Ge, Ti$_\text{Ge}$ / DFT-r2SCAN / distance from the Ti atom to its nearest neighbour, Ge (charge 0) 2.46 Å / displacement of the Ti atom from the lattice site (charge 0) 0.91 Å